Simulation summary

At the ωB97X-D3(BJ) level, gaseous Co(C2H4) (name: (ethylene)cobalt) (remark: a ground state's spin is unsure) shows a Hirshfeld charge q(Co) of 0.09 e, a net Hirshfeld charge on the ethylene ligand of -0.09 e, a Co Hirshfeld spin population of 1.25 and a Hirshfeld spin population on the ethylene ligand of -0.25.
According to ωB97X-D3(BJ), gaseous CoH(chd)⁻ (quartet, anion of: (1,3-cyclohexadiene)hydridocobalt) (remark: a ground state's spin is unsure) has a Hirshfeld charge q(Co) of 0.01 e, a Hirshfeld charge q of the H atom bonded only to the central Co of -0.26 e, a Hirshfeld charge on the 1,3-cyclohexadiene ligand of -0.75 e, a Co Hirshfeld spin population of 2.51, a Hirshfeld spin population on the terminal H atom bonded to the central Co of 0.02 and a Hirshfeld spin population on the 1,3-cyclohexadiene ligand of 0.47.
According to ωB97X-D3(BJ), gaseous Co(CO)2(NO)(OH2)⁺ (doublet, cation of: aquadicarbonyl(nitrosyl)cobalt) has a Hirshfeld charge q(Co) of 0.23 e, a lowest carbonyl ligand Hirshfeld charge q(CO) of 0.16 e, a most positive Hirshfeld charge on a single CO ligand of 0.17 e, a Hirshfeld charge on the nitrosyl ligand of 0.15 e, a Hirshfeld charge on the aqua ligand of 0.29 e and a Co Hirshfeld spin population of 1.79.
At the ωB97X-D3(BJ) level, gaseous CoI3⁺ (quartet, rearranged, cation of: cobalt triiodide) shows a Hirshfeld charge q(Co) of 0.28 e, a least positive Hirshfeld partial charge among the iodine atoms of 0.05 e, a most positive I net atomic charge by Hirshfeld partitioning of 0.34 e, a Co Hirshfeld spin population of 2.52, a lowest Hirshfeld spin population on a single I atom of 0.07 and a maximum Hirshfeld spin population ρs(I) of 0.34.